Simulation summary

GaIn5SSe5 (space group P3m1); r2SCAN+D3(BJ) (remark: doubtful: it includes the strain energy of another functional's geometry); enthalpy of formation: -0.7 eV/atom
ordered Ga0.5Al0.5N (space group Cm); PBEsol; enthalpy of formation: -1.1 eV/atom
Bi6NaY (space group P4/mmm); PBEsol; enthalpy of formation: -0.3 eV/atom
BaCaZr2O6 (space group Fm-3m); rSCAN (remark: doubtful: it includes the strain energy of another functional's geometry); enthalpy of formation: -3.5 eV/atom
ordered Ga0.25Sc0.75N (space group P-43m); LDA; enthalpy of formation: -1.6 eV/atom
FeMnNiPt (space group Pmmm); PBE; enthalpy of formation: -0.1 eV/atom
Mn4FeNiB4 (space group C2/m); SevenNet-l3i5 (machine-learned potential); enthalpy of formation: -0.4 eV/atom
ordered Mg0.5Zn0.5O (space group R-3m), R-3m ordering, 12% unlike pairs; MACE-MPA-0+D3(BJ) (machine-learned potential); enthalpy of formation: -2.2 eV/atom
AlNbO4 (space group P21/c); SevenNet-0 (machine-learned potential); enthalpy of formation: -2.6 eV/atom
GeSi3TaV3 (space group Pmm2); PBE (remark: doubtful: it includes the strain energy of another functional's geometry); enthalpy of formation: -0.2 eV/atom
BiCsNb2O7 (space group P4/mmm); PBEsol; enthalpy of formation: -2.3 eV/atom
Mo4SSe5Te2 (space group P3m1), P3m1 ordering, 12% unlike pairs; PBE+D3(BJ); enthalpy of formation: -0.6 eV/atom
Ge4Ho4InNi2 (space group C2/m); PBE; enthalpy of formation: -0.8 eV/atom
HfNbSi4Zr2 (space group Pmmm); PBEsol; enthalpy of formation: -0.6 eV/atom
Al9BaCo2 (space group P6/mmm); PBE; enthalpy of formation: -0.4 eV/atom
Mo2S2SeTe (space group P3m1); PET-MAD-S 1.6 (machine-learned potential) (remark: doubtful: it includes the strain energy of another functional's geometry); enthalpy of formation: -0.7 eV/atom
CdMgO4Zn2 (space group Pm); PBE; enthalpy of formation: -1.4 eV/atom
NaCl-type SZr; LDA (remark: doubtful: it includes the strain energy of another functional's geometry); enthalpy of formation: -1.7 eV/atom
Ba2ClFO (space group Cmme); SevenNet-l3i5 (machine-learned potential); enthalpy of formation: -3.0 eV/atom
Sn2Ge3SiN8 (space group Cm); PET-OMAD-S (machine-learned potential); enthalpy of formation: -0.2 eV/atom
AlGa6N8Y (space group C2/m); PBEsol; enthalpy of formation: -0.4 eV/atom
ordered AuCl0.5Br0.5 (space group P3m1); optB88-vdW; enthalpy of formation: 0.0 eV/atom
OZn (space group P4/nmm); LDA (remark: doubtful: it relaxed to a cell whose proportions differ from the given one's by over 8%); enthalpy of formation: -1.3 eV/atom; vs observed: OZn (wurtzite, P63mc): formation enthalpy = -83.17 kcal/mol, or -1.803 eV/atom
MoN2Zr (space group Pmm2); PBEsol; enthalpy of formation: -1.2 eV/atom